Simulation summary

crystal	space group	method	result
Hf4FeAl	P4/mcc	r²SCAN	Im ε_inter at ħω = 0.5 eV 91; Im ε_inter at ħω = 0.75 eV 46; Im ε_inter at ħω = 1 eV 32; Im ε_inter at ħω = 1.25 eV 28; Im ε_inter at ħω = 1.5 eV 23; Im ε_inter at ħω = 2 eV 16
LaTe2	P4/nmm	r2SCAN+rVV10	Im ε_inter at ħω = 0.5 eV 3.0; Im ε_inter at ħω = 0.75 eV 1.1; Im ε_inter at ħω = 1 eV 0.97; Im ε_inter at ħω = 1.25 eV 1.1; Im ε_inter at ħω = 1.5 eV 1.6; Im ε_inter at ħω = 2 eV 3.7
BaPtBiSb	Cmcm	r2SCAN+rVV10	Im ε_inter at ħω = 3 eV 10; Im ε_inter at ħω = 5 eV 7.0
CuNb4S8	P6_3/mmc	r²SCAN	Im ε_inter at ħω = 3 eV 13; Im ε_inter at ħω = 5 eV 11
LaAg3Al2	P6/mmm	r²SCAN	Im ε_inter at ħω = 3 eV 11; Im ε_inter at ħω = 5 eV 7.2
ScHf2Pt2	P4/mbm	r²SCAN	Im ε_inter at ħω = 3 eV 8.6; Im ε_inter at ħω = 5 eV 11
Ba2Ag5Al4Ge	Amm2	r²SCAN	Im ε_inter at ħω = 3 eV 15; Im ε_inter at ħω = 5 eV 4.7
ScHf2Ti3	P-62m	r²SCAN	Im ε_inter at ħω = 3 eV 15; Im ε_inter at ħω = 5 eV 7.7
La3Cu4Al2	C2/m	r²SCAN	Im ε_inter at ħω = 3 eV 8.0; Im ε_inter at ħω = 5 eV 7.0
Sr3WN3	P63/m	r²SCAN	Im ε_inter at ħω = 0.5 eV 6.1; Im ε_inter at ħω = 0.75 eV 4.5; Im ε_inter at ħω = 1 eV 4.4; Im ε_inter at ħω = 1.25 eV 3.6; Im ε_inter at ħω = 1.5 eV 1.9; Im ε_inter at ħω = 2 eV 1.7
CuZn2Ga	Cmcm	r²SCAN	Im ε_inter at ħω = 0.5 eV 21; Im ε_inter at ħω = 0.75 eV 31; Im ε_inter at ħω = 1 eV 26; Im ε_inter at ħω = 1.25 eV 39; Im ε_inter at ħω = 1.5 eV 38; Im ε_inter at ħω = 2 eV 50
C15 HfNi2	Fd-3m	r²SCAN	Im ε_inter at ħω = 3 eV 15; Im ε_inter at ħω = 5 eV 9.6
Ti2WRh9	R3m	r²SCAN	Im ε_inter at ħω = 3 eV 35; Im ε_inter at ħω = 5 eV 8.1
HfZr5	Cmmm	r²SCAN	Im ε_inter at ħω = 0.5 eV 24; Im ε_inter at ħω = 0.75 eV 31; Im ε_inter at ħω = 1 eV 30; Im ε_inter at ħω = 1.25 eV 28; Im ε_inter at ħω = 1.5 eV 26; Im ε_inter at ħω = 2 eV 17
Mg6PdPt	R-3m	r²SCAN	Im ε_inter at ħω = 0.5 eV 53; Im ε_inter at ħω = 0.75 eV 33; Im ε_inter at ħω = 1 eV 13; Im ε_inter at ħω = 1.25 eV 6.1; Im ε_inter at ħω = 1.5 eV 4.1; Im ε_inter at ħω = 2 eV 8.3
MgSc3Hf2N6	C2/m	r²SCAN	Im ε_inter at ħω = 0.5 eV 1.8; Im ε_inter at ħω = 0.75 eV 2.3; Im ε_inter at ħω = 1 eV 1.1; Im ε_inter at ħω = 1.25 eV 0.33; Im ε_inter at ħω = 1.5 eV 0.16; Im ε_inter at ħω = 2 eV 0.26